Computed values

| Compound | Space group | System | Theory | Remark | Result |
|---|---|---|---|---|---|
| FeCoNi | I4mm | - | r2SCAN | - | density of states within about 0.4 eV of the Fermi level 0.781 states/eV per atom; spin polarisation near the Fermi level -65.02 %; largest spin moment on one atom 2.821 μB |
| hafnium titanium iridium silicide HfTiIr2Si4 | Pm | - | r2SCAN | - | density of states within about 0.4 eV of the Fermi level 0.463 states/eV per atom |
| AlGa3C2O2 | Pm | - | PBE+D3(BJ) | - | density of states within about 0.4 eV of the Fermi level 0.115 states/eV per atom; energy of mixing from Ga2CO and Al2CO in the R3m structure -31.84 meV/atom |
| zirconium niobium oxide ZrNbO4 | P-4m2 | - | PBE | doubtful | density of states within about 0.4 eV of the Fermi level 0.505 states/eV per atom |
| HfTiS2Se2 | - | two-dimensional (2D) nanosheet | WC | doubtful | density of states within about 0.4 eV of the Fermi level 0.161 states/eV per atom |
| AlBNSb | P3m1 | neutral Al vacancy (VAl), supercell size: 36 atoms | LDA | - | density of states within about 0.4 eV of the Fermi level 0.104 states/eV per atom |
| Ta-Nb compound Ta7Nb | Im-3m | neutral Ta-on-Nb antisite defect (TaNb), supercell size: 32 atoms | PBE | - | density of states within about 0.4 eV of the Fermi level 1.304 states/eV per atom |
| strontium scandium hafnium germanide SrSc2HfGe2 | I4mm | neutral Ge vacancy (VGe) (9-fold site), supercell size: 30 atoms | r2SCAN | doubtful: the average over energy may be far from the value at the Fermi level itself, and can even change the other way | density of states within about 0.4 eV of the Fermi level 0.930 states/eV per atom |
| NiAs-type scandium monotelluride | - | S replacing Te (STe), +1% equibiaxial strain parallel to (0001), S doping level 12.5% | r2SCAN | - | density of states within about 0.4 eV of the Fermi level 0.680 states/eV per atom |
| Ba3Al3Si2Ge | R32 | - | r2SCAN | - | density of states within about 0.4 eV of the Fermi level 0.484 states/eV per atom; energy of mixing from BaAlGe and BaAlSi in the P-6m2 structure -0.403 meV/atom |
| tantalum tungsten nitride TaWN2 | Imm2 | neutral W vacancy (VW), supercell size: 32 atoms | PBEsol | - | density of states within about 0.4 eV of the Fermi level 0.225 states/eV per atom |
| MnVO4 | Cmcm | - | LDA | - | density of states within about 0.4 eV of the Fermi level 0.412 states/eV per atom; spin polarisation near the Fermi level -72.75 %; largest spin moment on one atom 1.931 μB |
| Ga3AsSb2 | P3m1 | neutral Sb-on-As antisite defect (SbAs), supercell size: 24 atoms | PW91 | doubtful | density of states within about 0.4 eV of the Fermi level 0.050 states/eV per atom |
| iridium platinum oxide IrPtO4 | P-421m | N replacing O (NO) (next to 1 Ir and 2 Pt), 1 out of 16 | PBE | - | density of states within about 0.4 eV of the Fermi level 0.516 states/eV per atom |
| hafnium titanium nitride HfTiN2 | P-6m2 | neutral Hf vacancy (VHf), supercell size: 36 atoms | PBE | - | density of states within about 0.4 eV of the Fermi level 0.304 states/eV per atom |
| Al-Mo compound Al7Mo | Pm-3 | neutral interstitial H (H_i), supercell size: 32 atoms | PBEsol | - | density of states within about 0.4 eV of the Fermi level 0.273 states/eV per atom |
| TaNbCN | P3m1 | Zr replacing Nb (ZrNb), x_Zr = 25% | LDA | - | density of states within about 0.4 eV of the Fermi level 0.385 states/eV per atom |
| Cr-Ir compound Cr3Ir | Pm-3n | Au replacing Ir (AuIr), x_Au = 12.5% | PBEsol | doubtful | density of states within about 0.4 eV of the Fermi level 1.425 states/eV per atom |
| TiTaCN | R3m | Bi replacing Ta (BiTa), 1 out of 7 | PBEsol | - | density of states within about 0.4 eV of the Fermi level 0.311 states/eV per atom |
| titanium selenide Ti3Se4 | P63/m | Te replacing Se (TeSe) (4-fold site), 1 out of 16 | PBE | - | density of states within about 0.4 eV of the Fermi level 0.572 states/eV per atom |
| NbSSe | Pm | Bi replacing Nb (BiNb) (next to 2 S and 4 Se), x_Bi = 12.5% | r²SCAN+D3(BJ) | - | density of states within about 0.4 eV of the Fermi level 0.423 states/eV per atom |
| AlBSb2 | P3m1 | Te replacing Sb (TeSb) (next to 1 Al and 3 B), 1 out of 18 | PBEsol | - | density of states within about 0.4 eV of the Fermi level 0.173 states/eV per atom |
| Hf3As2S3 | P-62m | neutral As vacancy, 24-atom cell | PBEsol | - | density of states within about 0.4 eV of the Fermi level 0.230 states/eV per atom |
| hafnium zirconium titanium nitride HfZrTiN3 | P3m1 | - | vdW-DF-C09 | - | density of states within about 0.4 eV of the Fermi level 0.342 states/eV per atom |